Calculated properties

When Sc₃In₂N₅(1 1 0) (space group I4/mmm) (thickness t = 9.2 Å) is calculated with PBE, the surface energy is 0.91 J/m2.
When a sheet of TiZrNTe2 (space group R3m) (1 layer) is calculated with PBE+D3(BJ), the cleavage energy is 0.59 J/m2.
We ran PBEsol on the neutral H interstitial in Sn₂GeSi (space group P3m1) (-0.75% biaxial (0001) strain, 36-atom supercell, elemental reference states) (remark: doubtful: it includes the strain energy of another functional's geometry) and found that its defect formation energy is 0.91 eV.
We ran LDA on beta-Ga₂O₃(1 0 0) (space group C2/m) (thickness t = 5.9 Å) and found that its ionization energy is 7.33 eV.
When Hf₃VO₈ (space group C2/m) is calculated with PBEsol, the density is 8.401 g/cm³, the mean distance to the nearest neighbour is 1.991 Å, the lattice constant a is 9.452 Å, the lattice constant b is 6.276 Å, the lattice constant c is 4.761 Å and the β of the conventional cell is 90.20 °.
We ran optB88-vdW on Sb on the S site (site 1 of 3) in TaMoS₃Se (space group P3m1) (on 1 of 12 sublattice sites) (remark: doubtful: it includes the strain energy of another functional's geometry) and found that its substitution energy is 2.90 eV.
We ran LDA on Cs₂Ge₂Cl₃Br₃ (space group Cm) and found that its volume is 29.3 Å³/atom.
When neutral Sn on the Si site (site 4 of 4) in SnSi₄Ge₅ (space group Cm) (30 atoms per supercell) is calculated with BLYP (remark: doubtful: the k-points may have missed a band edge, or a crossing of bands), the calculated widest gap near the Fermi level is 0.583 eV and the calculated gap between filled and empty levels is 0.583 eV.
We ran HSE06 on Li5Cl3Br2 (space group R-3m) and found that its calculated band gap is 6.74 eV.
We ran LDA on a (010) film of Ba2AlAs (about 8 Å thick (on the ordered crystal's own axes), with Sn for the outermost Al) and found that its work function is 2.41 eV.
We ran r2SCAN on delafossite LaCuO₂(11-20) (space group R-3m) (thickness t = 7.7 Å) and found that its mean distance to the nearest neighbour is 1.921 Å, its distance between the film's outermost nuclei is 5.454 Å and its shortest distance between two atoms is 1.786 Å.
When a sheet of Y2BNBr2 (space group Cm) (2 layers) is calculated with LDA (remark: doubtful), the work function is 4.95 eV.
When InBP₂(11-20) (space group R3m) (thickness t = 7.2 Å) is calculated with PBEsol (remark: doubtful: it includes the strain energy of another functional's geometry), the surface energy is 0.20 J/m2.
We ran LDA on Sn₃S₂Se₄ (space group C2/m) and found that its mean electron mass is 0.29 m_e.
When HfZrSi₄ (space group F222) is calculated with PBEsol, the density of states within about 0.4 eV of the Fermi level is 0.326 states/eV per atom.
When LuYCo₄ (space group F-43m) is calculated with PBE, the lattice constant a is 7.114 Å.
When Si₃C(11-20) (space group R3m) (thickness t = 9.9 Å) is calculated with PBEsol, the mean distance to the nearest neighbour is 2.000 Å, the distance between the film's outermost nuclei is 9.893 Å and the shortest distance between two atoms is 1.829 Å.
We ran BLYP on a neutral Mn vacancy in LiMn2InTe4 (space group I-42m) (32-atom cell, from the pure elements) (remark: doubtful: it includes the strain energy of another functional's geometry) and found that its defect formation energy is 1.50 eV.
We ran PBEsol+D3(BJ) on rocksalt CsCl(1 1 0) (thickness t = 12.2 Å) and found that its ionization energy is 5.37 eV. In experiments on CsCl (Pm-3m), the ionisation energy is 7.71 eV (photoelectric threshold).
We ran PET-MAD-S 1.6 (machine-learned potential) on MgZnO₂(0 1 0) (space group Cm) (thickness t = 5.0 Å) and found that its surface energy is 1.40 J/m2.
When ZrO₂(1 0 0) (space group Pca2₁) (thickness t = 10.5 Å) is calculated with HSE06@PBE, the electron affinity is 3.08 eV. Measurements on ZrO2 (phase not stated) find an electron affinity of 2.5 eV.
When NiCuAl₂(1 1 0) (space group P4/mmm) (thickness t = 4.1 Å) is calculated with PBE, the mean distance to the nearest neighbour is 2.488 Å, the distance between the film's outermost nuclei is 2.189 Å and the shortest distance between two atoms is 2.457 Å.
When Nb₂Cr₂CN(1 1 0) (space group P4mm) (thickness t = 4.3 Å) is calculated with PBEsol (remark: doubtful), the work function is 4.08 eV.
We ran PBEsol on Au₃AgIn(11-20) (space group P3m1) (thickness t = 4.6 Å) (remark: doubtful) and found that its density of states within about 0.2 eV of the Fermi level is 0.283 states/eV per atom.
We ran PBE on a neutral In vacancy (site 2 of 3) in In3GaO6 (space group R3) (40-atom cell, from the pure elements) and found that its defect formation energy is 8.06 eV.
When a sheet of Sb2Ge3O9 (space group P63/m) (1 layer) is calculated with MACE-MPA-0+D3(BJ) (machine-learned potential), the energy of formation is -1.60 eV/atom.
When the (110) surface of CdO (space group Fm-3m) (11.8 Å film) is calculated with PBEsol, the calculated band gap is 0.00 eV. Experiment gives bulk CdO (rock-salt, Fm-3m) a band gap of 0.8 eV (298 K, indirect).
We ran PBEsol on a neutral F vacancy in AlF3 (space group Pm-3m) (32-atom cell, F-rich) and found that its defect formation energy is 6.88 eV.
We ran SevenNet-l3i5 (machine-learned potential) on ZnCdIn₄O₈ (space group F-43m) and found that its transverse speed of sound in a polycrystal is 2.763 km/s and its elastic Debye temperature is 383.9 K.
We ran r2SCAN+D3(BJ) on I on the Se site (next to 3 Sn) in ZrSn₃Se₈ (space group P-3m1) (4.17% I doping) and found that its lattice constant a is 7.680 Å, its lattice constant c is 6.352 Å, its mean distance from the doped site to its 3 nearest neighbours is 3.050 Å and its change in volume per atom is 3.147 %.
When neutral As on the Al site in Al₄AsP₃ (space group P-43m) (32 atoms per supercell, pure elements as reference) is calculated with PBE+D3 (remark: doubtful: it includes the strain energy of another functional's geometry), the defect formation energy is 2.43 eV.
When SrZn₂N₂(11-20) (space group P-3m1) (thickness t = 5.4 Å) is calculated with LDA, the ionization energy is 3.69 eV.